{"compound": "In2MnZnF6", "space_group": "Fm-3m", "system": "-3% uniaxial strain along [110], other dimensions held", "method": "HSEsol", "net magnetization [μ_B/atom]": 0.50}
{"compound": "V5Ta3", "space_group": "P4/mmm", "method": "LDA", "near-Fermi-level density of states (DOS, window half-width ≈ 0.2 eV) [states/eV per atom]": 1.620}
{"compound": "HfSe2SnTe2", "space_group": "P3m1, no. 156", "system": "pressurized to 1.5 GPa", "method": "rev-vdW-DF2", "near-Fermi-level density of states (DOS, window half-width ≈ 0.4 eV) [states/eV per atom]": 0.358}
{"compound": "GdNSc2Zn", "space_group": "P4/mmm, no. 123", "system": "pressurized to 5 GPa", "method": "HSE", "near-Fermi-level density of states (DOS, window half-width ≈ 0.2 eV) [states/eV per atom]": 0.442, "DOS spin polarization near EF [%]": -31.52, "max. atomic spin moment ms [μ_B]": 7.027}